We ran DFT (r2SCAN) on Zr2TiInN [P4/mmm] and found that its CIE L* is 77, its CIE 1976 a* coordinate is 1, its colour coordinate b* is -4 and its colour coordinate C* (CIELAB) is 4.

When Sc8PTe4S3 [R-3m, rhombohedral] is calculated with DFT (r2SCAN), the cell volume per atom is 21 Å³/atom.

We ran DFT (r2SCAN) on Rb2Li3AlO4 [Ibam] and found that its Al quadrupolar coupling constant CQ (absolute value) is 7.45 MHz, its highest-frequency Al NQR line is 2.24 MHz, its oxygen electric field gradient (Vzz) is 1.65 ×10²¹ V/m², its EFG asymmetry parameter η at the O site is 0.69, its O quadrupolar coupling constant CQ (absolute value) is 1.02 MHz and its highest-frequency O NQR line is 0.285 MHz.

When MgCr2F12 [P-1] is calculated with r²SCAN+U+rVV10, the magnetization is 0.13 T.

We ran DFT (r2SCAN) on Y2Pt6B [R-3m, rhombohedral] and found that its number of 4d electrons per yttrium atom in filled states is 2.0, its yttrium 4d band centre (filled states only, Fermi level at zero) is -4.06 eV, its number of 5d electrons per platinum atom in filled states is 9.0, its platinum 5d band centre (filled states only, Fermi level at zero) is -3.88 eV, its number of 2p electrons per boron atom in filled states is 2.6 and its boron 2p band centre (filled states only, Fermi level at zero) is -5.68 eV.

When Ru2Al9 [P21/c, monoclinic] is calculated with DFT (r2SCAN), the real permittivity ε′ at 633 nm is 6.9 and the imaginary part of the relative permittivity at 633 nm is 21.

When Ca2WN3 [P-1, triclinic] is calculated with DFT (r2SCAN), the number of 5d electrons per tungsten atom in filled states is 3.9, the W 5d-band center vs. VBM (occupied states) is -4.24 eV, the number of 2p electrons per nitrogen atom in filled states is 4.4 and the N 2p-band center vs. VBM (occupied states) is -3.58 eV.

We ran r²SCAN+U on SrLaNiO4 [I4mm] and found that its stiffness matrix element C11 is 261 GPa, its stiffness matrix element C12 is 62.6 GPa, its stiffness matrix element C13 is 107 GPa, its stiffness matrix element C33 is 248 GPa, its stiffness matrix element C44 is 77.0 GPa and its stiffness matrix element C66 is 71.0 GPa.

When InPS4 [P-1, triclinic] is calculated with r²SCAN+rVV10, the minimum P–S interatomic distance is 2.02 Å and the minimum In–S interatomic distance is 2.58 Å.

We ran DFT (r2SCAN) on Fr2NaRuF6 [Fm-3m] and found that its formation energy from the elements is -2.6 eV atom⁻¹.

We ran DFT (r2SCAN) on Sc2ReSi2 [P4/mbm, tetragonal] and found that its mean Bader effective charge QB of Sc is 1.54 e, its mean Bader effective charge QB of Re is -0.99 e and its mean Bader effective charge QB of Si is -1.05 e.

When Ni6ZnP [R-3m, rhombohedral] is calculated with DFT (r2SCAN), the density of states at the Fermi energy is 0.73 per eV per atom.

When W2NiRh [Pmm2] is calculated with DFT (r2SCAN), the partial DOS of W 5d states at EF per eV and W atom is 0.63, the partial DOS of Ni 3d states at EF per eV and Ni atom is 0.65 and the partial DOS of Rh 4d states at EF per eV and Rh atom is 0.36.

When WSI [F-43m, cubic] is calculated with hybrid DFT (HSE06), the calculated smallest direct band-gap energy Eg,dir is 2.01 eV, the calculated fundamental gap including spin–orbit effects is 1.75 eV and the calculated Eg^dir (with SOC) is 1.86 eV.

When CsCu2NiBr8 [C2/m, monoclinic] is calculated with hybrid DFT (HSE06), the calculated band gap in one spin channel is 3.17 eV.

We ran r²SCAN+rVV10 shifted to the HSE06 gap on Hg2SiSe4 [I-4, tetragonal] and found that its n(0) is 2.88, its high-frequency relative permittivity is 8.31, its refractive index n (λ = 589 nm) is 3.32, its optical anisotropy Δn in the long-wavelength limit is 0.146, its refractive-index anisotropy at 589 nm is 0.232 and its lowest photon energy with direct absorption coefficient α_dir ≥ 1 μm⁻¹ is 1.76 eV.

When LaIrSn2 [Cmcm, orthorhombic] is calculated with DFT (r2SCAN), the CIE L* is 73, the CIE 1976 a* coordinate is 1, the colour coordinate b* is 6 and the colour coordinate C* (CIELAB) is 6.

We ran DFT (r2SCAN) on Ni2B [Fm-3m] and found that its stiffness matrix element C11 is 520 GPa, its stiffness matrix element C12 is 113 GPa and its stiffness matrix element C44 is 40.5 GPa.

When Mn2Pd8Ga [Immm, orthorhombic] is calculated with DFT (r2SCAN), the minimum Mn–Pd interatomic distance is 2.59 Å and the minimum Pd–Ga interatomic distance is 2.60 Å.

When Mg2VGa3 [Cmcm] is calculated with DFT (r2SCAN), the magnesium electric field gradient (Vzz) is 0.97 ×10²¹ V/m², the EFG asymmetry parameter η at the Mg site is 0.18, the Mg quadrupolar coupling constant CQ (absolute value) is 4.66 MHz, the highest-frequency Mg NQR line is 1.39 MHz, the vanadium electric field gradient (Vzz) is -0.90 ×10²¹ V/m² and the EFG asymmetry parameter η at the V site is 0.43.

We ran DFT (r2SCAN) on ScTiZn2 [P4/mmm] and found that its reflectance at 450 nm is 50 %, its reflectance at 550 nm is 50 %, its reflectance at 633 nm is 51 % and its reflectance at 650 nm is 50 %.

When BaMgSi [Pnma, orthorhombic] is calculated with DFT (r2SCAN), the energy above the convex hull is 53 meV atom⁻¹, the E_coh per atom is 3.23 eV atom⁻¹ and the crystallographic density Dx is 3.76 g cm⁻³. Measurements on BaMgSi (anti-PbFCl type, P4/nmm) find a density of 3.76 g/cm³ (from cell volume, X-ray).

When C17H13AgClN3O4S [P-1] is calculated with r²SCAN+rVV10, the stiffness matrix element C44 is 9.4 GPa, the stiffness matrix element C55 is 16.4 GPa, the stiffness matrix element C66 is 6.2 GPa, the stiffness matrix element C14 is 4.5 GPa, the stiffness matrix element C15 is -7.0 GPa and the stiffness matrix element C16 is -3.6 GPa.

When SrPt4Bi [F-43m, cubic] is calculated with DFT (r2SCAN), the crystallographic density Dx is 15.3 g cm⁻³.